| compound | system | theory | remark | result |
|---|---|---|---|---|
| layered hexagonal Al₀.₇₅Sc₀.₂₅N doped with 8.33 cat% La, held flat | stress-free, one quasi-random Al32Sc12La4N48 cell | DFT-PBEsol | the same calculation in HSE06 missed its lab check | calculated energy gap (counting any defect levels) 1.52 eV |
| bilayer SnS₂ stacked AbC AcB with one layer rotated in plane by 180° | under a vertical pressure of 4 GPa, sites lettered from the bottom, anions in capitals | rev-vdW-DF2 with spin-orbit coupling | not checked against measurements | calculated energy gap 1.16 eV |
| polar Pca2₁ orthorhombic ZrO₂ | (001) film at +2% biaxial strain | HSE06 on r2SCAN+rVV10 geometries | not checked against measurements | calculated energy gap 5.52 eV |
| monoclinic (P21/c) HfO₂ with Nb on 6.25% of cation sites and N on 3.12% of anion sites | stress-free, one quasi-random Hf30Nb2O62N2 cell | hybrid DFT (HSE06) | not checked against measurements | calculated energy gap (counting any defect levels) 4.61 eV |